* Nb4NiInC2 [P-6m2], Co substituting for Ni, 1 in 4: DFT-PBEsol substitution energy 0.23 eV
* Fe2CoPt3 [P2/m], (001) slab, 13.0 Å film: DFT-r2SCAN average nearest-neighbor distance ⟨dNN⟩ 2.624 Å, film thickness t from the outermost nuclear positions 10.92 Å, minimum nearest-neighbour distance 2.612 Å